## barium monogermanide (010) surface (Cmcm)
DFT-r2SCAN results
electron work function: 1.63 eV